PtSe2, two-dimensional crystal, -1.2% uniaxial strain in its plane, at right angles to a shortest lattice vector; GLLB-SC (remark: doubtful: the k-points may have missed a band edge, or a crossing of bands); average electron effective mass 0.30 m₀